Simulation summary

Calculations on Ca5Pd4Au (101) [P4/mmm, #123] (13.7 Å thin film) with DFT-PBEsol yield a work function of 3.37 eV.

Calculations on Hf4RuZn3 (110) [P4/mmm, #123] (6.9 Å thin film) with DFT-PBEsol yield a work function of 4.31 eV.

With EV93, we obtain for a slab model of the (010) surface of V3W3Cr2 (~8 Å slab cut parallel to the {110} planes of the tetragonal parent structure) a work function of 4.26 eV.

With LAK, we obtain for CaCl2-type PtO2 (001) (7.9 Å thin film) a work function of 5.81 eV.

Calculations on Fe3Al2B2 (100) [Cmmm, #65] (4.3 Å thin film) with HSE12 (remark: doubtful) yield a work function of 4.20 eV.

With DFT-PBEsol, we obtain for Ba3Au4Cu2 (010) [C2/m, #12] (9.2 Å thin film) a work function of 3.00 eV.

Calculations on KTiS2 (11-20) [R3m, #160] (3.5 Å thin film) with TM yield a work function of 2.99 eV.

With DFT-PBEsol, we obtain for a slab model of the (001) surface of TiPd2 (~9 Å thick, outermost Pd replaced by Au) a work function of 5.15 eV.

Calculations on the (11-20) surface of VNiGa [P-6m2] (10.1 Å film) with HSE03 yield a work function of 4.69 eV.

Calculations on the (100) surface of HfTaSi [P4/nmm] (11.3 Å film) with SCAN+rVV10 yield a work function of 4.30 eV.

With DFT-HSE06, we obtain for MoSi2-type Au2Al (100) (11.7 Å thin film) a work function of 4.53 eV.

Calculations on MgHfCuZn (110) [F-43m, #216] (9.0 Å thin film) with DFT-PBEsol yield a work function of 4.25 eV.

Calculations on the (11-20) surface of CuZnOS [P3m1] (5.0 Å film) with vdW-DF2 yield a work function of 6.00 eV.

Calculations on Ag5Se (10-10) [P-62m, #189] (17.5 Å thin film) with DFT (LDA) yield a work function of 5.30 eV.

With BLYP+SOC, we obtain for CeGa2 (11-20) [P6/mmm, #191] (6.3 Å thin film) a work function of 3.56 eV.

With mTASK, we obtain for PuSb (001) [Fm-3m, #225] (12.3 Å thin film) a work function of 3.84 eV.